DFT results

Li3In3Sn5 in #215, (111) facet
functional: DFT-r2SCAN
γ_surf: 0.5 J m-2

Hf2O3Se in #2
functional: r²SCAN+rVV10
theoretical density: 8.85 g/cm^3
energy above the lowest-energy combination of other phases: 74 meV per atom
cohesive energy of the solid: 7.31 eV/atom

Li6TiSi in R-3m
functional: DFT-r2SCAN
remark: the magnetic order is undecided
net magnetic moment μ: 0.1 μ_B/atom

MnCrVO6 in Pc
functional: r²SCAN+U
cell volume per atom: 10 Å^3/atom

Mg2FeScMo2O8 in #51
functional: r²SCAN+U
theoretical density: 4.80 g/cm^3
energy above the lowest-energy combination of other phases: 17 meV per atom

W2MoN5 in #7
functional: DFT-r2SCAN
net magnetic moment μ: 0.0 μ_B/atom

Cu3TaO4 in #121
functional: DFT-r2SCAN
formation energy from the elements: -1.4 eV/atom

Co11Ni2Pd3 in #221
functional: DFT-r2SCAN
cell volume per atom: 12 Å^3/atom

Ba2VO4 in I4/mmm
functional: DFT-r2SCAN
formation energy from the elements: -3.0 eV/atom

Cr4Sb2P3 in Pmn21
functional: r²SCAN+rVV10
cell volume per atom: 17 Å^3/atom

NaMoSi2O6 in P-1
functional: DFT-HSE06
computed smallest direct gap: 3.81 eV

Ni2NbO5 in #2
functional: DFT-HSE06
cell volume per atom: 11 Å^3/atom